Calculated properties

Formula	Space group	Method	Elastic Debye temperature [K]
cubic BTaO$_4$	F$\bar{4}$3m	DFT (PBEsol)	394.6
PtPbF6	R-3	DFT (r2SCAN)	144.5